hybrid DFT (HSE06) gives NaCl-type magnesium polonide a theoretical smallest direct band-gap energy Eg,dir of 1.20 eV. DFT (r2SCAN) gives Ti6Ru6AsP5 (space group Imm2) a ΔEf of -1.0 eV per atom. r²SCAN with independent particles and r²SCANh's gap, at 589 nm predicts that Ba3Ta2O5N2 (space group Cmc21) (gap: own, wavelength: 589, thickness: 500) has a refractive index at 589 nm (for photon energies below the direct gap) of 2.44 and a birefringence at 589 nm (if below the direct band gap) of 0.360. DFT (r2SCAN) gives BaSrScTaO6 (space group I-4, tetragonal) an optical dielectric constant of 4.43, a lowest optical phonon frequency at Γ of 31 cm-1, a frequency of the highest optical mode at the Γ point (LO–TO splitting included) of 828 cm-1 and a mean polar phonon frequency of 51 cm-1. r²SCAN+rVV10 predicts that tantalum tungsten silicide (Ta2W3Si10) (space group I4/mmm, tetragonal) has a bulk modulus of 220 GPa. rev-vdW-DF2 gives sodium nitride (Na2N) (space group Imm2, orthorhombic) (no spin) a D_calc of 1.32 g/cm3 and a density of states at the Fermi level of 0.425 per eV per atom. AMSET, without screening, in r²SCAN with spin-orbit coupling gives Ca6Sn2NF (space group Fm-3m, cubic) (temperature: 600, carriers: holes, doping: 19) an AMSET-calculated hole mobility μh at 600 K of 137 cm²/Vs, an AMSET thermopower at 600 K for 10¹⁹ cm⁻³ hole doping of 233 μV/K and a p-type PF_max (AMSET, 600 K) of 14.3 μW/(cm K²). Boltzmann equation in PET-MAD, on a structure that the potential relaxed and DFT didn't predicts that PbCdSiTe4 (space group Fdd2, orthorhombic) (temperature: 300) has a wave-like tunneling fraction of κL at 300 K from the Boltzmann transport equation with a machine learning potential of 41.45 %, a fractional four-phonon scattering rate Γ4/Γ_tot of heat-carrying phonons at 300 K from the Boltzmann transport equation (BTE) using an ML interatomic potential of 15.2 %, a cutoff MFP giving half of the total lattice thermal conductivity at 300 K by the BTE with a machine-learned force field of 42.9 nm, an a-axis lattice thermal conductivity at 300 K (BTE, machine-learned potential) of 0.25 W/m-K, a κ_lat along the b axis at 300 K from the phonon Boltzmann equation with a machine-learned potential of 0.27 W/m-K and a κL along c at 300 K (MLIP-BTE) of 0.33 W/m-K. DFT (r2SCAN) predicts that NaTa3Ir3CuSnGeSb2 (space group R3m, rhombohedral) has a ΔEf of -0.5 eV per atom. Boltzmann equation in r²SCAN+rVV10 predicts that magnesium cadmium zinc arsenide (MgCdZnAs2) (space group I4_1/acd, tetragonal) (temperature: 300) has a lattice thermal conductivity (κxx + κyy + κzz)/3 at 300 K (r2SCAN, BTE) of 1.06 W/m-K, a minimum over directions of the lattice thermal conductivity κl at 300 K from r2SCAN Boltzmann transport of 1.00 W/m-K, a lattice thermal conductivity anisotropy ratio κ_max/κ_min at 300 K (BTE, r2SCAN) of 1.09, a mode-averaged phonon linewidth normalized by frequency at 300 K in r2SCAN with van der Waals corrections of 5.1 % and a coherence fraction κC/(κP + κC) at 300 K in vdW-corrected r2SCAN of 29 %. DFT (r2SCAN) gives Tm3O4F (space group C2/c, monoclinic) a modulus of rigidity of 78 GPa and a modulus of elasticity of 201 GPa. r²SCAN+rVV10, from the Fermi surface gives intermetallic Ag2Hg (space group Immm, orthorhombic) an average unscreened plasma frequency of 8.87 eV. r²SCANh gives Ga3GeSbSiSe3 (space group P2_1, monoclinic) a magnetic moment of 0.0 μ_B/atom. DFT (r2SCAN) predicts that TaVMnCo2NiSb3 (space group Cm, monoclinic) has a D_calc of 8.98 g/cm3, a decomposition energy ΔEd (compound minus competing phases) of 36 meV atom⁻¹, a crystal binding energy relative to isolated atoms of 4.45 eV per atom and a density of states at the Fermi level of 0.43 per eV per atom. hybrid DFT (HSE06) gives CuZn2Te2I (space group P3m1) (temperature: 300) a phonon thermal conductivity along c at 300 K from Boltzmann transport calculations with the HSE06 hybrid functional of 2.68 W/m-K. r²SCAN+rVV10 predicts that NaTlSe (space group P3m1) has a D_calc of 5.87 g/cm3, a decomposition energy ΔEd (compound minus competing phases) of 77 meV atom⁻¹ and a crystal binding energy relative to isolated atoms of 2.82 eV per atom.